vdW-DF-cx gives the (110) surface of IrPt8 [I4/mmm] (11.7 Å film) a DOS within ~0.2 eV of E_F of 1.842 states/eV per atom.

r²SCAN predicts that Hf₄GaN₂ [No. 11] has an a-axis length of 3.338 Å, a b of 11.36 Å and a unit-cell parameter c of 5.766 Å.

BEEF-vdW gives a neutral B interstitial in GdPd2O4 [I41/a] (28-atom cell, from the pure elements) (remark: doubtful: it includes the strain energy of another functional's geometry) a formation energy of -1.26 eV.

GGA-PBEsol gives the (11-20) surface of BaRhBiO6 [P312] (8.1 Å film) a net spin moment of 0.07 μ_B/atom.